Calculated properties

We ran r2SCAN on an O atom (bonded to 2 Ga and 1 Zn; 3.94 Å from the defect) at an O vacancy holding two H (charge +2; as one H on metal and a hydroxyl; the missing O was bonded to 3 Ga; nearest metals Ga at 1.8 Å, Ga at 2.0 Å, Ga at 2.2 Å, Ga at 3.1 Å and Zn at 3.6 Å) in amorphous Ga-Zn oxide (Ga:Zn = 5:1) (remark: such values missed their lab check; a learned potential made the glass) and found that its ¹⁷O quadrupolar coupling constant C_Q is 5.25 MHz and its quadrupolar asymmetry is 0.38.
When an O atom (bonded to 1 Ga and 3 Zn; 2.54 Å from the defect) at an O vacancy holding one H (charge +1; as H on metal; the missing O was bonded to 2 In and 2 Zn; nearest metals Zn at 1.9 Å, In at 2.0 Å, Zn at 2.3 Å, In at 2.4 Å and Ga at 3.4 Å) in non-crystalline InGaZnO4 formed by cooling at 3 kelvin per picosecond is calculated with HSE06 on r²SCAN geometries (remark: such values missed their lab check; a learned potential made the glass), the ¹⁷O quadrupolar coupling constant C_Q is -3.13 MHz.
When an O atom (bonded to 1 In and 3 Zn; to 2 In and 2 Zn without the defect; 2.94 Å from the defect) at interstitial H (charge +1; as a hydroxyl; nearest metals Zn at 2.4 Å, Zn at 2.4 Å, Zn at 2.5 Å, In at 2.7 Å and Zn at 2.8 Å) in amorphous mixed oxide of indium, gallium and zinc in the atomic proportions 1:1:2 is calculated with HSE06 on r²SCAN geometries (remark: such values missed their lab check; a learned potential made the glass; includes a lasting rearrangement of the glass), the ¹⁷O quadrupolar coupling constant C_Q is 3.98 MHz.
We ran HSE06 on r²SCAN geometries on an O atom (bonded to 3 Ga; 2.71 Å from the defect) at an O vacancy holding one H (charge +1; as H on metal; the missing O was bonded to 4 Ga; nearest metals Ga at 1.9 Å, Ga at 2.1 Å, Ga at 2.5 Å, Ga at 2.7 Å and Ga at 3.0 Å) in amorphous In-Ga oxide (In:Ga = 1:5) (remark: such values missed their lab check; a learned potential made the glass; the structure isn't a minimum in HSE06; includes a lasting rearrangement of the glass) and found that its ¹⁷O quadrupolar coupling constant C_Q is 7.35 MHz.
When an O atom (bonded to 3 In and 1 Zn; 3.87 Å from the defect) at interstitial H (charge -1; as H on metal; nearest metals In at 1.8 Å, Zn at 1.9 Å, In at 2.8 Å, Zn at 2.9 Å and In at 2.9 Å) in amorphous InZnO_x (In/Zn = 5/1) is calculated with r2SCAN (remark: such values missed their lab check; a learned potential made the glass; usually not the lowest form at this charge), the ¹⁷O quadrupolar coupling constant C_Q is 1.62 MHz and the quadrupolar asymmetry is 0.52.
When an O atom (neighbours Ga at 1.95 Å (which has 5 O), Ga at 1.99 Å (5 O), In at 2.15 Å (5 O), In at 2.49 Å (5 O); 2.69 Å from the defect) at an O vacancy holding one H (charge +1; as H on metal; the missing O was bonded to 3 In and 1 Ga; nearest metals Ga at 1.9 Å, In at 2.1 Å, In at 2.3 Å, In at 2.7 Å and In at 3.6 Å) in amorphous InGaO_x (In/Ga = 1/2) is calculated with HSE06 on r²SCAN geometries (remark: such values missed their lab check; a learned potential made the glass; the sign means little, as η is near 1), the ¹⁷O quadrupolar coupling constant C_Q is -2.37 MHz and the quadrupolar asymmetry is 0.99.
We ran r2SCAN on an O atom (bonded to 3 In and 1 Ga; 3.32 Å from the defect) at an O vacancy holding two H (charge +2; as one H on metal and a hydroxyl; the missing O was bonded to 2 In and 2 Ga; nearest metals Ga at 2.0 Å, In at 2.3 Å, Ga at 2.3 Å, In at 3.0 Å and In at 3.3 Å) in amorphous InGaO_x (In/Ga = 1/1) (remark: such values missed their lab check; a learned potential made the glass) and found that its ¹⁷O quadrupolar coupling constant C_Q is 4.26 MHz and its quadrupolar asymmetry is 0.56.
When an O atom (bonded to 1 In and 2 Ga; 2.71 Å from the defect) at an O vacancy holding one H (charge -1; as H on metal; the missing O was bonded to 1 In and 2 Ga; nearest metals Ga at 1.7 Å, Ga at 1.9 Å, In at 1.9 Å, In at 3.2 Å and In at 3.3 Å) in amorphous InGaO_x (In/Ga = 2/1) is calculated with LAK on r²SCAN geometries (remark: such values missed their lab check; a learned potential made the glass; it may ionize in a larger cell; metals trap two of the electrons, and in HSE06 such forms are almost never as stable as charge +1), the ¹⁷O quadrupolar coupling constant C_Q is 5.24 MHz.
When an O atom (bonded to 4 Zn; 3.02 Å from the defect) at an O vacancy (charge 0; the missing O was bonded to 1 Ga and 2 Zn; nearest metals Ga at 1.5 Å, Zn at 1.5 Å, Zn at 2.2 Å, Zn at 3.2 Å and Zn at 3.6 Å) in amorphous GaZnO_x (Ga/Zn = 1/5) is calculated with r2SCAN (remark: such values missed their lab check; a learned potential made the glass), the ¹⁷O quadrupolar coupling constant C_Q is 3.85 MHz and the quadrupolar asymmetry is 0.70.
We ran r2SCAN on an O atom (bonded to 2 In, 1 Ga and 1 Zn; 3.49 Å from the defect) at an O vacancy holding one H (charge -1; as H on metal; the missing O was bonded to 2 In, 1 Ga and 1 Zn; nearest metals In at 1.7 Å, Ga at 1.8 Å, Zn at 2.3 Å, In at 2.5 Å and Zn at 3.8 Å) in amorphous mixed oxide of indium, gallium and zinc in the atomic proportions 4:1:1 (remark: such values missed their lab check; a learned potential made the glass; metals trap two of the electrons, and in HSE06 such forms are almost never as stable as charge +1) and found that its ¹⁷O quadrupolar coupling constant C_Q is 2.11 MHz and its quadrupolar asymmetry is 0.67.
We ran r2SCAN on an O atom (bonded to 3 In; 3.04 Å from the defect) at interstitial H (charge -1; as H on metal; nearest metals In at 1.7 Å, In at 2.2 Å, In at 2.6 Å, In at 2.8 Å and In at 2.9 Å) in In2O3 in the amorphous phase (remark: such values missed their lab check; a learned potential made the glass; usually not the lowest form at this charge) and found that its ¹⁷O quadrupolar coupling constant C_Q is 5.32 MHz and its quadrupolar asymmetry is 0.34.
We ran r²SCAN with semicore states on an O atom (bonded to 2 In and 2 Zn at 1.98 to 2.33 Å) in amorphous mixed oxide of indium, gallium and zinc in the atomic proportions 1:3:6 (defect-free, quenched sample 5) (remark: such values missed their lab check; a learned potential made the glass) and found that its ¹⁷O quadrupolar coupling constant C_Q is 3.92 MHz.
We ran HSE06 on r²SCAN geometries on an O atom (bonded to 1 Ga and 2 Zn; 2.96 Å from the defect) at interstitial H (charge -1; as a hydroxyl; nearest metals Ga at 2.4 Å, Zn at 2.5 Å, Zn at 2.6 Å, Zn at 2.6 Å and Ga at 2.7 Å) in amorphous Ga-Zn oxide (Ga:Zn = 2:1) (remark: such values missed their lab check; a learned potential made the glass; metals trap two of the electrons; includes a lasting rearrangement of the glass) and found that its ¹⁷O quadrupolar coupling constant C_Q is 4.95 MHz.
We ran LAK on r²SCAN geometries on an O atom (bonded to 1 In and 3 Zn; 3.38 Å from the defect) at an O vacancy holding one H (charge -1; as H on metal; the missing O was bonded to 1 In and 3 Zn; nearest metals In at 1.5 Å, Zn at 1.8 Å, Zn at 1.9 Å, Zn at 2.2 Å and In at 3.3 Å) in amorphous InZnO_x (In/Zn = 1/3) (remark: such values missed their lab check; a learned potential made the glass; it may ionize in a larger cell; metals trap two of the electrons, and in HSE06 such forms are almost never as stable as charge +1; the sign means little, as η is near 1) and found that its ¹⁷O quadrupolar coupling constant C_Q is 2.54 MHz.
We ran HSE06 on r²SCAN geometries on an O atom (bonded to 1 Ga and 3 Zn; 2.67 Å from the defect) at an O vacancy with one H 2.2 Å away (charge -1; as H on metal; the missing O was bonded to 2 Ga and 2 Zn; the metals nearest to the vacant site are Ga at 1.4 Å, Ga at 1.6 Å, Zn at 2.1 Å, Zn at 2.6 Å and Zn at 2.7 Å) in amorphous GaZnO_x (Ga/Zn = 1/1) (remark: such values missed their lab check; a learned potential made the glass; metals trap two of the electrons) and found that its ¹⁷O quadrupolar coupling constant C_Q is 2.69 MHz.
We ran r2SCAN on an O atom (bonded to 2 In and 2 Zn; 2.61 Å from the defect) at interstitial H (charge -1; as a hydroxyl; nearest metals Zn at 2.3 Å, In at 2.5 Å, Zn at 2.5 Å, In at 2.7 Å and In at 3.0 Å) in amorphous mixed oxide of indium, gallium and zinc in the atomic proportions 3:1:1 (remark: such values missed their lab check; a learned potential made the glass; metals trap two of the electrons, and in HSE06 such forms are almost never as stable as charge +1) and found that its ¹⁷O quadrupolar coupling constant C_Q is 2.81 MHz and its quadrupolar asymmetry is 0.59.